Calculated properties

BaCuBSe3 [#12], 6 GPa by DFT-HSE06 → lowest optical-branch frequency at the BZ center (negative for an imaginary mode) -39.44 cm-1
Zr6Zn2AlIn3 [I4mm] by PET-OMAD-S (machine-learned potential) → formation energy from the elements -0.37 eV atom⁻¹
Pb2TaO4 [#139], 2 GPa by r2SCAN+rVV10 → cell volume per atom 14.8 A^3/atom
manganese hexafluorotitanate [#225], uniaxial strain ∥ [111]: -1% by DFT-HSE06 → calculated E_g 3.96 eV
Cd6HfO8 [#225] by HLE16 → m_e* 0.26 m_e
MgAgPdAu [#47] by DFT-HSE06 (remark: without LO-TO splitting) → highest optical phonon frequency at Γ 236 cm-1
tin sesquioxide [#12], +2% (001) biaxial strain by rVV10 → cell volume per atom 16.5 A^3/atom
Hf4AsGeN2 [P-6m2] by DFT-r2SCAN → formation energy from the elements -1.29 eV atom⁻¹